crystal; symmetry; system; method; remark; ⁷⁵As isotropic hfcc [MHz]; b(⁷⁵As) (anisotropic hf term, A∥ = a + 2b) [MHz]
zinc-blende GaAs; F-43m; Ga on As's site next to Te on As's site, charge 0, spin 1/2, about Cs symmetry, nucleus: As with 4 Ga at 2.45 to 2.46 Å, 4.1 Å from the atom with the most spin, mean of 2 alike; hybrid DFT (HSE06); "the isotropic part lacks core polarization; in a test radical the isotropic part was over 25% off the all-electron value"; 24.6; 14.1